Calculated properties

| Crystal | Space group | Case | Functional | Result |
|---|---|---|---|---|
| Co3Al2 | P4/mmm, #123 | - | PBEsol+DMFT | largest long-lived d-shell local moment in the paramagnetic state 1.524 Bohr magnetons; max. instantaneous d moment 1.843 Bohr magnetons; ratio of the quasiparticle effective mass to the band mass 2.779 |
| FeRh4Zn2Sn | P4/mmm, #123 | - | PBEsol+DMFT | largest long-lived d-shell local moment in the paramagnetic state 3.007 Bohr magnetons; max. instantaneous d moment 3.130 Bohr magnetons |
| CaNi2O3 | Immm, #71 | - | PBEsol+DMFT | largest long-lived d-shell local moment in the paramagnetic state 1.892 Bohr magnetons; max. instantaneous d moment 1.922 Bohr magnetons |
| MnCu4S5 | I-4, #82 | +1% biaxial strain in the (001) plane | PBEsol+DMFT | largest long-lived d-shell local moment in the paramagnetic state 1.469 Bohr magnetons; max. instantaneous d moment 2.426 Bohr magnetons; ratio of the quasiparticle effective mass to the band mass 2.630 |
| MnAu8Cu2 | C2/m | +0.75% biaxial strain in the (100) plane | PBEsol+DMFT | largest long-lived d-shell local moment in the paramagnetic state 3.856 Bohr magnetons; max. instantaneous d moment 3.943 Bohr magnetons |
| Pt5Ni4Co | P4/mmm, #123 | +5.4% shear strain between [110] and [001] | PBEsol+DMFT | largest long-lived d-shell local moment in the paramagnetic state 1.213 Bohr magnetons; max. instantaneous d moment 1.767 Bohr magnetons; ratio of the quasiparticle effective mass to the band mass 1.918 |
| LiPd2Sb | Fm-3m | on the lattice of YPd2Sb | PBEsol+DMFT | largest long-lived d-shell local moment in the paramagnetic state 0.018 Bohr magnetons; max. instantaneous d moment 0.631 Bohr magnetons; ratio of the quasiparticle effective mass to the band mass 1.027 |
| ζ-Mn2N | - | - | PBEsol+DMFT | largest long-lived d-shell local moment in the paramagnetic state 2.663 Bohr magnetons; max. instantaneous d moment 3.123 Bohr magnetons |
| TiSe | P-6m2, #187 | - | PBEsol+DMFT | largest long-lived d-shell local moment in the paramagnetic state 0.082 Bohr magnetons; max. instantaneous d moment 1.615 Bohr magnetons; ratio of the quasiparticle effective mass to the band mass 1.210 |
| Fe6TlSn | P4/mmm, #123 | on the lattice of Fe6AlSn | PBEsol+DMFT | largest long-lived d-shell local moment in the paramagnetic state 2.388 Bohr magnetons; max. instantaneous d moment 2.637 Bohr magnetons |
| ZrTiPd2 | P4/mmm | - | PBEsol+DMFT | largest long-lived d-shell local moment in the paramagnetic state 0.204 Bohr magnetons; max. instantaneous d moment 1.631 Bohr magnetons; ratio of the quasiparticle effective mass to the band mass 1.111 |
| MnRhCoGe | F-43m | +2% uniaxial strain along [111] | PBEsol+DMFT | largest long-lived d-shell local moment in the paramagnetic state 3.656 Bohr magnetons; max. instantaneous d moment 3.794 Bohr magnetons |
| Co5Ge | Cmmm, #65 | - | PBEsol+DMFT | largest long-lived d-shell local moment in the paramagnetic state 0.567 Bohr magnetons; max. instantaneous d moment 1.538 Bohr magnetons; ratio of the quasiparticle effective mass to the band mass 1.905 |
| Co2PtGa3 | P4/mmm, #123 | - | PBEsol+DMFT | largest long-lived d-shell local moment in the paramagnetic state 0.118 Bohr magnetons; max. instantaneous d moment 1.364 Bohr magnetons; ratio of the quasiparticle effective mass to the band mass 1.290 |
| V2CrIr9 | P4/mmm, #123 | - | PBEsol+DMFT | largest long-lived d-shell local moment in the paramagnetic state 1.399 Bohr magnetons; max. instantaneous d moment 2.434 Bohr magnetons; ratio of the quasiparticle effective mass to the band mass 1.651 |
| Ti2WAl2 | C2/m, #12 | at 15 GPa | PBEsol+DMFT | largest long-lived d-shell local moment in the paramagnetic state 0.124 Bohr magnetons; max. instantaneous d moment 1.636 Bohr magnetons; ratio of the quasiparticle effective mass to the band mass 1.133 |
| Mn2NiZn3 | P4/mmm, #123 | - | PBEsol+DMFT | largest long-lived d-shell local moment in the paramagnetic state 2.895 Bohr magnetons; max. instantaneous d moment 3.178 Bohr magnetons |
| IrCo6Ag5 | Cmmm, #65 | - | PBEsol+DMFT | largest long-lived d-shell local moment in the paramagnetic state 1.802 Bohr magnetons; max. instantaneous d moment 1.938 Bohr magnetons |
| Lu2Fe2O3Se2 | I4/mmm | - | PBEsol+DMFT | largest long-lived d-shell local moment in the paramagnetic state 3.709 Bohr magnetons; max. instantaneous d moment 3.752 Bohr magnetons |
| Co6PdNi | Pmm2 | - | PBEsol+DMFT | largest long-lived d-shell local moment in the paramagnetic state 0.891 Bohr magnetons; max. instantaneous d moment 1.650 Bohr magnetons; ratio of the quasiparticle effective mass to the band mass 2.278 |
| Zr2PdAuGa2 | P-3m1, #164 | P-3m1 order with 25% unlike pairs | PBEsol+DMFT | largest long-lived d-shell local moment in the paramagnetic state 0.036 Bohr magnetons; max. instantaneous d moment 0.825 Bohr magnetons; ratio of the quasiparticle effective mass to the band mass 1.004 |
| BaNdV2O5 | P4/mmm, #123 | - | PBEsol+DMFT | largest long-lived d-shell local moment in the paramagnetic state 1.458 Bohr magnetons; max. instantaneous d moment 2.079 Bohr magnetons; ratio of the quasiparticle effective mass to the band mass 3.065 |
| ScIrRh2 | P4/mmm, #123 | - | PBEsol+DMFT | largest long-lived d-shell local moment in the paramagnetic state 0.076 Bohr magnetons; max. instantaneous d moment 1.239 Bohr magnetons; ratio of the quasiparticle effective mass to the band mass 1.083 |
| Ti2SeS | P-3m1 | - | PBEsol+DMFT | largest long-lived d-shell local moment in the paramagnetic state 0.313 Bohr magnetons; max. instantaneous d moment 1.651 Bohr magnetons; ratio of the quasiparticle effective mass to the band mass 1.346 |